Simulation summary

| Compound | Method | Zero-spin state above the triplet [eV] |
|---|---|---|
| OV⁰ in 3C-SiC at (+0.3, +0.3, −1)% strain | r²SCAN with broken-symmetry determinants | 0.19 |
| neutral OV center in 3C-SiC with a back C atom under (−1, −1, +1)% strain | r²SCAN with broken-symmetry determinants | 0.12 |
| NV⁻ in diamond (ε = (−1.8, −1.8, −1.8)%, [¹³C] = 1.4%) | r²SCAN with broken-symmetry determinants | 0.30 |